DFT results

Formula & Symmetry & Case & Theory & Remark & Change in fault energy per 1% of sites, estimated for a dilute random solid solution [mJ/m²] \\
\hline
hafnium & #194 & S substituting for Hf at the I2 intrinsic stacking fault on (0001) & r2SCAN & this method missed its lab check; the defect leaves one of the sites that were tried; a lower structure may be missing & -57.5 \\